First-principles data

Within rev-vdW-DF2, a 2D form of ordered GeS0.5Se0.5 (Pmc21) (1-layer slab) is found to have a conduction band minimum below the vacuum level of 3.51 eV. Within BEEF-vdW, a neutral Sb vacancy in Sr2SbSnAs (P-1) (30-atom cell, from the pure elements) (remark: doubtful: it includes the strain energy of another functional's geometry) is found to have a defect formation energy of 1.28 eV. The (010) surface of Cd5SSeTe3 (Cm) (8.9 Å film) was studied in r2SCAN, where its specific surface energy equals 0.28 J/m². Within SevenNet-l3i5 (machine-learned potential), a neutral vacancy on the As sublattice (site 2 of 5) in ordered In0.2Ga0.8As (Cm) (30-atom supercell, elemental reference states) is found to have a defect formation energy of 2.62 eV. O-site S (site 2 of 2) in 6H-barium ruthenate (P63/mmc) (1/18 substitution) was studied in r2SCAN+D3(BJ)-ATM, where its ΔE_sub equals 3.07 eV. The (100) surface of Pd2Au3In2 (C2/m) (8.6 Å film) was studied in PBEsol, where its work function equals 4.69 eV. In-site Pb in InMg7 (Fm-3m) (1/8 substitution) was studied in LDA (remark: doubtful: it includes the strain energy of another functional's geometry), where its ΔE_sub equals 0.08 eV. Within PBEsol, the (10-10) facet of ordered Hg0.5Zn0.5O (R-3m) (film 4.6 angstroms in thickness) is found to have a specific surface energy of 0.99 J/m². The (100) surface of BaCu2Sb2 (P4/nmm) (9.3 Å film) was studied in r2SCAN+SOC (remark: doubtful: it includes the strain energy of another functional's geometry), where its specific surface energy equals 0.64 J/m². A neutral vacancy on the I sublattice (next to 1 Mg and 2 V) in a sheet of I4MgV (36-atom simulation cell) was studied in PBEsol, where its cell spin magnetic moment equals 19 μB and its maximum spin magnetic moment on a single atom equals 2.889 μB. Within PBEsol, the (001) facet of V2W5 (C2/m) (film 13.7 angstroms in thickness) is found to have a specific surface energy of 4.06 J/m². Within LDA, In-site Pb in BiGe2InTe5 (P3m1) (1/4 substitution) is found to have a density of states within about 0.4 eV of the Fermi energy of 0.285 states/eV per atom.